{"formula": "(010) monoclinic PtPdIn surface", "sg": "C2/m, #12", "case": "8.2-Å-thick slab", "xc": "MS0", "DOS within ~0.2 eV of E_F [states/eV per atom]": 0.460}